At the r2SCAN+rVV10 level, a two-dimensional (2D) nanosheet of CaPb₃I₈ (calcium lead iodide) (biaxially strained in plane by +3%) shows a strain energy of 7.100 meV per atom and an average in-plane stress σ_2D (+ tensile, − compressive) of 0.599 N/m. According to DFT-PBE, Mg₃CdO₄ (magnesium cadmium oxide) (space group Pm-3m, No. 221) (under biaxial strain of -0.5% in the (111) plane) has a computed lowest direct band-gap energy E_dir of 2.975 eV.